the reaction Zr(N(CH3)2)3(Cp)* → Zr(CH3NCH2)(N(CH3)2)2(Cp)* + H* on Al-terminated D023-ZrAl3(110) was studied in rev-vdW-DF2, where its C–H distance in the transition state, breaking bond equals 1.54 Å, its transition-state imaginary-mode wavenumber with immobile slab atoms, sign dropped equals 989 1/cm, its Q_ads^TS (Bader, net) equals -1.51 e and its zero-point energy contribution to the forward activation barrier equals -0.15 eV.

the reaction Al(CH3CH(CH2)CH3)3Cl* + Cu* → Al(CH3CH(CH2)CH3)2Cl* + Cu(CH3CH(CH2)CH3)* on Al/Cu-terminated θ-CuAl2(101) was studied in optB88-vdW//rev-vdW-DF2 (remark: this method puts whole depositions too far uphill; a bond is so stretched that an adsorbate may be little more than its pieces), where its ΔEr (each adsorbed species calculated separately) equals -0.46 eV.